Calculated properties

Formula  Space group  Case  Method  Remark  Result
PbCdBr4  -  sheet  PBE  -  electron affinity 3.9 eV
WS3  P-421m  -  LDA  doubtful: it relaxed to a cell whose proportions differ from the given one's by over 8%  volume 28 Å³ per atom
GeSn$_{5}$C$_{2}$  No. 160  -  PBEsol  -  formation energy 0.5 eV per atom
Ge$_{3}$Si$_{3}$N$_{8}$  No. 166  -  GLLB-SC  -  computed band gap 3.3 eV